We ran r2SCAN+rVV10 on a short-circuited Ru(0001)/ZrO2(111)/Ru(0001) capacitor with a polar Pca2_1 film (6 cation planes thick, hcp Ru strained to fit the film, abrupt single-domain model, polarization counted from cubic fluorite, with 1 O removed for each outermost cation at its top interface, polarized toward the top interface, at the interface that the polarization points toward) (remark: not checked against measurements) and found that its areal density of contacts from the film's Zr to the electrode's Ru is 39.4 per nm², its shortest length of contacts from the film's Zr to the electrode's Ru is 2.56 Å and its mean length of contacts from the film's Zr to the electrode's Ru is 3.12 Å.